According to DFT-PBE, monoclinic WMoO6 (space group P2_1/m, no. 11) (P21/m atomic arrangement with 33% mixed pairs) (remark: doubtful: it includes the strain energy of another functional's geometry) has an energy relative to the P21/m order with 0% unlike pairs of -0.620 meV/atom.